Formula & Space group & Case & Method & Remark & Result \\
\hline
lone W adatom on the Cr-alloyed Ru(0001) surface, with Cr in 25% of top-layer sites & - & - & GGA-PBEsol & the added element's arrangement is assumed & nearest-neighbor Ru distance at the lowest-energy site 2.34 angstrom; z$_{ad}$ − z$_{top}$(clean) at the lowest-energy site 1.74 angstrom; Bader partial charge at the energetically preferred site 0.43 e; absolute value of the Hirshfeld-projected spin moment on the adatom, most stable site 0.02 Bohr magnetons \\
a-Ta$_2$O$_5$, surface OH number density = 4.7 per nm² & - & etch step *Ta + *OH + HCl(g) → *Ta-Cl + H2O(g) (HCl turning OH into H2O), 1.27 nm² cell & rev-vdW-DF2//r2SCAN+rVV10 & not checked against measurements; one patch of a glass that a learned potential made; the surface is metastable, as it has a lower form & reactant adsorption energy before reaction (negative means binding) -0.44 eV; energy of reaction between the separated reactants and the separated products 0.70 eV; most favorable ΔE$_r$ among the sites examined, with reactants and products both at infinite separation -0.42 eV; reaction energy from the separated reactants to the adsorbed products, before desorption -0.49 eV \\
BaTiO$_3$-based perovskite alloy with 2 Na on the Ba sublattice and 2 Ta on the Ti sublattice per 8 formula units & - & one quasi-random cell, stress-free, space group Cm & r2SCAN+rVV10 & not checked against measurements & average Na bond length 2.767 angstrom; min. Na bond length 2.608 angstrom; ECoN(Na) 10.7; largest deviation of Na from its ideal lattice site 0.27 angstrom; average Ba bond length 2.821 angstrom; min. Ba bond length 2.730 angstrom \\
the aqueous equilibrium [Fe(C6H4O2)(H2O)4] + C6H4O2²⁻ ⇌ [Fe(C6H4O2)2]²⁻ + 4 H2O & - & ligand, in any protonation state: catecholate & PBE0-D3(BJ)/SMD//B3LYP-D4 with no outer waters & the same calculation in ωB97M-V/SMD missed its lab check; the method's mean absolute error on like measurements is 10.0 log units & log K for binding at 25 °C 20.6 \\
HfZrO4 & P-1 & K on Zr's site, an ordered alloy & HSE & - & minimum K–O interatomic distance in charge state -3 2.32 angstrom; K off-site displacement, q = -3 0.11 angstrom \\
interstitial O$_2$ in amorphous Ga-Zn-O (Ga:Zn = 5:1) & - & at a site beside a void where it rests at charge 0 as a triplet O2 molecule, with O bonded to no metal, and O bonded to no metal & HSE & a learned potential made the glass; not checked against measurements, and a related check on crystals missed; one site in one model & effective two-electron correlation energy (U_eff) 0.68 eV \\
a-InGaZnO (In:Ga:Zn = 1:3:6) & - & Ga atom (neighbours O at 1.80, 1.81, 1.85 and 1.86 Å; nearest metal Zn at 2.97 Å; 2.17 Å from the defect) at interstitial H (charge +1; as a hydroxyl; nearest metals Ga at 2.2 Å, Zn at 2.3 Å, Zn at 2.3 Å, Zn at 2.7 Å and Zn at 2.8 Å) & r2SCAN ΔSCF & not checked against measurements; a learned potential made the glass; includes a lasting rearrangement of the glass; without the cell's charged background, about 0.2 eV higher per unit of positive charge & Ga 2p XPS binding energy shift vs. the mean over Ga atoms in the defect-free film 0.06 eV \\
β-Si$_3$N$_4$(0001) with a mixed termination of 6.0 NH$_2$ nm⁻² and 6.0 NH nm⁻² & - & etch step (*N)2(*NH)Ti(NH2) + HF(g) → (*N)2(*NH)TiF + NH3(g) (HF replacing NH2; Ti in place of the reacting Si atom), 1.50 nm² cell & HSE06-D3(BJ)//r2SCAN+rVV10 & r2SCAN+rVV10 missed its lab check on barriers; a higher saddle may lie on the way; the saddle covers only a later part of the step; the saddle covers only part of the step & reverse barrier height measured from the adsorbed product state 0.29 eV \\
clean bixbyite Y$_2$O$_3$(111) surface & - & surface Y atom (bonded to 5 O, and to Cl of the adsorbate; 1.1 Å below the adsorbate-free surface's top heavy atom; Y-O 2.17 to 2.31 Å, Y-adsorbate Cl 2.74 Å; one of 4 alike) beside reacted HfCl4 (split into Cl3Hf (on O and Y) and Cl (on Y)), coverage 0.52 per nm² & r2SCAN on r2SCAN+rVV10 geometries & other products may be lower & ground-state Bader charge of Y 2.16 e; Y Bader charge (core-hole state, incl. hole charge) 2.48 e; range of initial-state Y 3d5/2 core-level shifts among like atoms (max − min) 0.36 eV \\
zincblende indium(III) phosphide & F$\bar{4}$3m & Ca–vacancy pair moving on the In sublattice, path: the lowest for long-range travel, charge -4 & r²SCAN & the pair may not be bound; a rival form or path lies close; this method missed its lab check & diffusion barrier at -1.5% volume change under isotropic (hydrostatic) strain 1.685 eV; diffusion barrier at +1.5% volume change under isotropic (hydrostatic) strain 1.743 eV; lowest migration barrier over all orientations under -2% biaxial strain in the (001) plane 1.554 eV; lowest migration barrier over all orientations under +2% biaxial strain in the (001) plane 1.632 eV; lowest migration barrier over all orientations with uniaxial stress along [110] giving -1% strain 1.643 eV; lowest migration barrier over all orientations with uniaxial stress along [110] giving +1% strain 1.699 eV \\
SnS-type single-layer PbSnSeTe (top sublayer Sn + Se, bottom sublayer Pb + Te) & - & relaxed from a polar start & GGA-PBEsol & not checked against measurements & lattice parameter (armchair) 4.535 angstrom; lattice parameter (zigzag) 4.388 angstrom; out-of-plane distance Δz between the two surface atomic planes 3.00 angstrom; cation off-centering along the armchair direction 0.230 angstrom; in-plane P_2D 182 pC/m; out-of-plane electrostatic potential difference Δφ, vacuum above minus below -0.285 V \\
antipolar Pbca HfO$_2$ co-doped with 3.12% La and 3.12% Y on the cation sublattice and charge-compensated by 1.56% vacancies on the O sublattice & - & stress-free, one quasi-random Hf30LaYO63 cell & HSE06 on r2SCAN+rVV10 geometries & not checked against measurements & computed E$_{gap}$ (counting any defect levels) 5.24 eV \\
reaction AlCpI2* → AlCpI* + I* on Al-terminated NiAl(100) & - & - & harmonic transition-state theory on r2SCAN+rVV10//rev-vdW-DF2 & the same calculation in rev-vdW-DF2 missed its lab check on barriers & base-10 logarithm of the reactive sticking coefficient at 300 °C 0.0 \\
single-layer SnSe with the SnS-type structure & - & at +2% strain along the armchair axis with the other axis held, in a form that is relaxed from a start with the two planes slid opposite ways, and the metals close together between the chalcogens, on the polar form's lattice & r2SCAN+rVV10 & not checked against measurements & total energy with respect to the polar structure 185.50 meV per 4-atom cell \\
h-boron nitride & - & C incorporated on the N sublattice next to a N vacancy defect, at the measured lattice, charge +1, spin 1/2, about Cs symmetry, nucleus: B with 2 N at 1.43 to 1.44 Å and 1 C at 1.51 Å, 1.51 Å from the atom with the most spin & HSE & in a test radical the isotropic part was over 25% off the all-electron value & ¹¹B isotropic HFCC -20.2 MHz; b(¹¹B) (A∥ = a + 2b) -1.76 MHz \\
adsorbate-free Co (0001) facet & - & Cl atom (bonded to 3 Co of the surface) of reacted WOCl4 (split into Cl3OW (on Co) and Cl (on Co)), coverage 1.19 per nm² & PBEsol ΔSCF on r2SCAN+rVV10 geometries & its lab check passed, but had no case like this; other products may be lower & Cl 2p3/2 binding energy (referenced to the Fermi level, calibrated to one measured line) 198.68 eV \\
cuprite (dicopper oxide) & - & Mg incorporated on the Cu sublattice, net spin 1 μB at charge 0 and 0 μB at charge -1, in a metastable form at charge -1 & HSE & it has rearranged away from the named sites; one charge would lose its carrier to a band & offset ΔQ of the potential energy curve minima for charge states 0 and -1 2.00 amu^½ Å; maximum atomic displacement between charge states 0 and -1 0.10 angstrom \\
wurtzite aluminum nitride & - & Ru incorporated on the Al sublattice, charge 0, spin 1/2, about C1 symmetry, nucleus: Al with 4 N at 1.88 to 1.89 Å, 3.15 Å from the atom with the most spin & HSE & the isotropic part lacks core polarization & ²⁷Al principal hyperfine constant A$_{ii}$ (smallest in magnitude) 14.4 MHz; aluminum-27 A-tensor principal value ranked second by magnitude 14.9 MHz; largest-magnitude principal value of the ²⁷Al hyperfine tensor 17.6 MHz \\
4H-silicon carbide & P6$_3$mc & Al incorporated on the Si sublattice next to Ti incorporated on the Si sublattice, 4H polytype, charge -1, on the Si site with 4 C at 1.89 to 1.90 Å and the Si site with 4 C at 1.88 to 1.89 Å, atom: Ti with 4 C at 1.97 to 2.02 Å, part of the defect & r2SCAN ΔSCF & such values missed their lab check, which had only other elements & Ti 2p XPS chemical shift vs. Ti on the Si site (q = 0) -0.53 eV; Ti 2p initial-state CLS vs. Ti_Si (q = 0) -0.54 eV; final-state relaxation contribution to the Ti 2p BE shift (reference: Ti on the Si sublattice at charge 0) 0.01 eV \\
C on Si's site near the interface of nitrided SiO2 on the polar faces of 4H-SiC & - & 1.1 Å into the 4H-SiC from interface 2, the C face, (000-1), of 4H-SiC against nitrided SiO2, at a site bonded to 2 C + 2 N & HSE & one site in one model; its rebonding leaves an atom further out short of a bond & net spin polarization N↑ − N↓ in charge state +2 0.00 Bohr magnetons; C–N bond length, the shortest bond of the C atom, in charge state +2 1.250 angstrom; Q(C) from IAO analysis, charge state +2 0.22 e \\
quartz-type germanium oxide & - & Y incorporated on the Ge sublattice, charge 0, spin 1/2, about C1 symmetry & PBEsol on HSE06 geometries & a lower, rearranged state exists & integrated spin density summed over all Ge sites -0.01 electrons; integrated spin density summed over all O sites 1.02 electrons; integrated spin density summed over all Y sites -0.01 electrons \\
amorphous SiO$_2$ surface carrying 4.1 × 10¹⁴ OH/cm² & - & band of the Si-O stretch of OH bonded to Hf and Si (mixed with the torsion of OH bonded to Si; 2 modes per cell) at the reacting site before the step O-H* + O-Hf(OH)3* → (O)2Hf(OH)2* + H2O (earlier: HfCl4 binds at O-H and loses Cl as HCl, then H2O replaces the grafted group's Cl with OH, releasing HCl (three times)), 1.5 nm² cell & r2SCAN+rVV10 & not checked against measurements; one small patch, and a learned potential made the glass & out-of-plane IR intensity per cell 16 km/mol \\
an interstitial O2 molecule in amorphous In-Ga-Zn oxide (In:Ga:Zn = 3:1:1) & - & - & DD-PBE0 & a learned potential made the glass; not checked against measurements, and a related check on crystals missed & standard deviation of the effective U across sites neighboring voids 0.38 eV \\
the reaction Si3H8* → SiH3SiH2* + SiH3* on Si-terminated CoSi2(111) precovered with 2.7 Me-amd per nm² & - & 1.49 nm² cell, Me-amd: N,N'-dimethylacetamidinate & harmonic transition-state theory on r2SCAN+rVV10//rev-vdW-DF2 & the same calculation in rev-vdW-DF2 missed its lab check on clean surfaces' barriers; the layer rearranges into a higher form than its reference, and a lower one may exist; the layer has a lower arrangement that the search missed; the barrier may be too high, as the path starts above the reactants' lowest state & log10 of the reverse reaction rate per site in s⁻¹ at unit coverages and 300 °C -7.1 \\
(010)-oriented β-Ga$_2$O$_3$ with a hydroxylated surface (5.8 bridging and 5.8 terminal OH per nm²), treated with HF to an adsorbed density of 2.9 nm⁻² & - & removal of one surface atom as H2O(g), 1.37 nm² cell & RPBE//r2SCAN+rVV10 & not checked against measurements; an upper bound; the starting surface has a lower form & minimum removal energy over the sites sampled, any ligands coming from the surface 0.28 eV \\
Si-O bond breaking by aqueous NH$_4$⁺ HF$_2$⁻ etchant in the Si(OSiH$_3$)$_2$(CH$_3$)-OSiH$_3$ cluster model of low-k carbon-doped oxide & - & 3 further explicit waters, etchant at 1 mol/L, its parts already together, associative path & ωB97M-V/C-PCM//B3LYP-D4 & this method missed its lab check; the change with temperature is unreliable & log10 of the Eyring rate constant per bond (s⁻¹) at 80 °C and 1 M preassociated etchant 1.3 \\
clean GaP(110) & - & etch step NF3(g) → F (on 1 Ga) + NF2 (on 1 P) (NF3 breaking its N-F bond), 1.25 nm² cell & rev-vdW-DF2//r2SCAN+rVV10 & not checked against measurements & reactant adsorption energy before reaction (negative means binding) -0.16 eV; energy change from the separated reactants to the product -2.20 eV \\
amorphous In-Ga-Zn oxide (In:Ga:Zn = 5:1:6) & - & O atom (bonded to 2 In and 2 Zn; 3.07 Å from the defect) at an O vacancy with one H 2.5 Å away (charge -1; as H on metal; the missing O was bonded to 2 In and 2 Zn; the metals nearest to the vacant site are In at 1.6 Å, In at 1.9 Å, In at 2.5 Å, Zn at 2.5 Å and Zn at 2.8 Å) & r²SCAN & such values missed their lab check; a learned potential made the glass; it may ionize in a larger cell; metals trap two of the electrons, and in HSE06 such forms are almost never as stable as charge +1; includes a lasting rearrangement of the glass; the sign means little, as η is near 1 & ¹⁷O C_Q -2.70 MHz; EFG tensor asymmetry 0.99 \\
dissociation of adsorbed CH$_3$OH into adsorbed CH$_3$O and H on CH$_2$CHCHCH$_2$-precovered Mo(110) (1.8 CH$_2$CHCHCH$_2$ per nm²) & - & 1.12 nm² cell & r2SCAN+rVV10//rev-vdW-DF2 & the same calculation in rev-vdW-DF2 missed its lab check on clean surfaces' barriers; the layer has a lower arrangement that the search missed; any barrier to entering the layer is left out & transition-state energy relative to the gas-phase reactant -0.79 eV \\
fluorinated monoclinic HfO2(-111), with 18.3 F per nm² & - & one impact of a neutral 25 eV Cl atom, incident along the normal, aimed at a point 0.1 Å from the highest Hf atom, on a line that passes 0.54 Å from F 1.8 Å above the top and 0.10 Å from Hf at the top, slab at 0 K, depths below the host's highest atom, negative above it & r2SCAN molecular dynamics & one trajectory, not a mean & kinetic energy of the substrate at t = 35 fs 11.24 eV; kinetic energy of the substrate at t = 48.3 fs 14.74 eV; kinetic energy of the substrate at t = 79.5 fs 11.43 eV; kinetic energy of the substrate at t = 123.1 fs 6.11 eV; kinetic energy of the substrate at t = 149 fs 5.61 eV; kinetic energy of the substrate at t = 221 fs 6.12 eV \\
a-InGaZnO (In:Ga:Zn = 3:2:1) & - & In atom (bonded to 5 O at 2.09 to 2.21 Å), defect-free, quenched sample 8 & LAK on r2SCAN geometries & such values missed their lab check, which had only other elements; a learned potential made the glass & ¹¹⁵In NMR quadrupolar coupling parameter C_Q -129 MHz \\
amorphous In2O3 & - & O atom (of those within 4 Å) whose 1s level changes most at an O vacancy (charge 0) & LAK with a full core hole on r2SCAN geometries & such values missed their lab check; a learned potential made the glass; most sites may ionize in a larger cell; some sites aren't minima in HSE06; some sites include a lasting rearrangement of the glass & shift in the O K-edge absorption threshold from that of the same atom with no defect, average of 21 sites -0.31 eV; edge-onset shift ΔE in the O K-edge absorption spectrum versus the same atom in the defect-free host, lowest of 21 sites -0.83 eV; shift of the O K-edge absorption threshold with respect to the same atom in the absence of the defect, maximum across 21 sites 0.35 eV; standard deviation (1σ) of the O K-edge absorption onset shift over 21 sites 0.31 eV; shift of the O K-edge absorption onset relative to the same atom without the defect, mean over the 8 sites bonded to 3 In -0.33 eV; shift of the O K-edge absorption onset relative to the same atom without the defect, mean over the 13 sites bonded to 4 In -0.30 eV \\